## MgZrAl (P-62m), (10-10) surface, 20.4 Å film
HSE06 results
near-Fermi-level density of states (DOS, window half-width ≈ 0.2 eV): 0.576 states/eV per atom